Computed values

crystal  space group  theory  result
BaCl₆Pb₂  P6̄2m  r²SCAN+rVV10  E_form -2.0 eV per atom
IrNSr  P4₂/mmc  r2SCAN  volume 19 Å³ per atom
N₂RuZr₂  I4/mmm  r2SCAN  crystallographic density Dx 8.24 g/cm^3; cohesion energy 7.02 eV per atom; density of states at the Fermi level 0.368 per eV per atom
BaCdTe₂  I4/mcm  r²SCAN+rVV10  E_form -1.3 eV per atom